Crystal	Space group	Method	Remark	Energy of mixing ΔE<sub>mix</sub> (reference states: NiFe and CoFe, both in space group P4/mmm) [meV/atom]
CoNi<sub>2</sub>Fe<sub>3</sub>	C2/m	PBEsol+SOC	doubtful: the cell and its end members may not have kept one structure	29.79